DFT results

Crystal	Symmetry	Case	Theory	Remark	Quadrupole coupling constant CQ(²⁷Al) [MHz]	Atomic spin population (Voronoi partitioning) [electrons]
aluminium nitride (AlN)	-	defect pair of a substitutional germanium impurity at the aluminum site and a substitutional lithium impurity at the aluminum site (GeAl–LiAl), charge +1, spin 1, about C1 symmetry, nucleus: Al with 4 N at 1.87 to 1.89 Å, 1.89 Å from the atom with the most spin, mean of 2 alike	PBEsol on HSE06 geometries	the ground state is unsure	3.57	0.002
alpha-aluminum(III) oxide	R-3c	defect pair of a substitutional magnesium impurity at the aluminum site and a substitutional yttrium impurity at the aluminum site (MgAl–YAl), charge 0, spin 1/2, about C1 symmetry, nucleus: Al with 6 O at 1.85 to 1.96 Å, 1.96 Å from the atom with the most spin	DD-PBE0 on HSE06 geometries	-	5.36	0.001